Simulation summary

Lu$_2$YC (space group Immm), treated as non-magnetic
functional: r2SCAN+D4
formation energy from the elements: -0.26 eV atom⁻¹

Sc2Hf8Sn2N9 (space group P4/mmm)
functional: r2SCAN meta-GGA
total magnetic moment per atom: 0.00 μ_B/atom

Y$_7$Cu$_{16}$TcO$_{32}$ (space group C2)
functional: r2SCAN+U
average volume per atom: 10.7 Å3/atom

CaSnO3 (space group Pnma), (010) surface
functional: r2SCAN meta-GGA
specific surface energy: 1.39 J/m^2

Ta$_3$O (space group C2/m)
functional: r2SCAN meta-GGA
formation energy from the elements: -0.97 eV atom⁻¹

Cd9Te7Se2 (space group Cmc21)
functional: r2SCAN+rVV10
formation energy from the elements: -0.56 eV atom⁻¹

Ca$_4$ScGaAl$_2$O$_{10}$ (space group P2$_1$/c), (0 0 1) surface
functional: r2SCAN meta-GGA
specific surface energy: 1.42 J/m^2

GaReO$_5$ (space group P2$_1$2$_1$2$_1$)
functional: r2SCAN meta-GGA
calculated E$_g$: 3.57 eV